First-principles data

1. hexagonal cesium silver gold telluride (Cs₂AgAuTe₂) (space group #187), (11-20) surface, 4.7 Å slab: r2SCAN meta-GGA EA 1.59 eV
2. tetragonal silver tungsten selenide (Ag₂WSe₄) (space group #121), sheet, 2L: r²SCAN+rVV10 EA 4.14 eV
3. ReSeTe, sheet: r²SCAN+D3(BJ) EA 3.81 eV
4. trigonal In₃SeF₇ (space group #156), sheet, 1 ML: DFT-LDA (remark: doubtful) EA 4.85 eV